formula; functional; total energy change from the initial state [eV]
Si: the Si(001) surface with 1 B, 1 Cl and 2 Si added, structure 66f61f; PBEsol; 1.06